{"compound": "MgZn2-type Os2Pu", "system": "shear strain of +2.25% between the [1-100] and [11-20] directions", "method": "PET-OMat-S (machine-learned potential)", "strain energy [meV per atom]": 1.219, "shear stress component [GPa]": 0.959}